Calculated properties

Within r2SCAN+rVV10, substitutional Bi on the Cd site (BiCd) in wurtzite cadmium(II) selenide is found to have a Bader charge of the Bi atom (defect charge +1) of 1.14 e. Within r2SCAN, substitutional Bi on the Mg site (BiMg) in rutile magnesium difluoride (P4₂/mnm, #136) is found to have a Bader charge of the Bi atom (defect charge +2) of 2.58 e, a Bader charge of the Bi atom (defect charge +1) of 2.29 e, a Bader charge of the Bi atom (defect charge 0) of 1.62 e, a Bader charge of the Bi atom (defect charge -1) of 0.90 e, a Bader charge of the Bi atom (defect charge -2) of 0.18 e and a Bader charge of the Bi atom (defect charge -3) of -0.55 e.